At the LC-ωPBE level, ferroelectric LiNbO3 (space group R3c) shows a computed smallest valence-to-conduction band gap at the same k-point of 10.58 eV. Measurements on it find a smallest direct gap of 3.9 eV (single crystal, 298 K, direct transition). At the HISS level, Al5As4Sb (space group Imm2) shows a computed smallest valence-to-conduction band gap at the same k-point of 1.761 eV and a directionally averaged hole effective mass (harmonic mean) of 0.335 m0. According to AM05, Cu$_{2}$CdHfSe$_{2}$Te$_{2}$ (space group Fmm2) has a computed smallest valence-to-conduction band gap at the same k-point of 0.732 eV. According to evGW0@PBEsol, MgZnCd$_{2}$Te$_{4}$ (space group Cm) ((010)-plane biaxial strain: +3%, cell clamped out of plane) has a computed smallest valence-to-conduction band gap at the same k-point of 1.622 eV.